Within DFT-HSE06, calcium tin chloride (CaSn₂Cl₆) (P4₂/mnm) is found to have a computed Eg (direct) of 3.65 eV.
zinc beryllium oxide (Zn₃BeO₄) (Pmn2₁) was studied in DFT-HSE06, where its computed Eg (direct) equals 3.51 eV.